DFT results

Within r2SCAN+rVV10, Ta5Se11 in Cmcm, No. 63 is found to have a volumetric mass density of 8.01 g cm⁻³, an energy above the convex hull of competing phases of 38 meV per atom, a cohesive energy per atom of 5.32 eV atom⁻¹ and a DOS(EF) of 0.24 per eV per atom.

Within G0W0@r2SCAN (with r2SCAN's spin-orbit coupling added), chalcopyrite CdGeP2 in I-42d, No. 122 is found to have a theoretical Eg^dir (G0W0+SOC) of 1.64 eV and a theoretical G0W0+SOC direct–fundamental gap difference of 0.00 eV.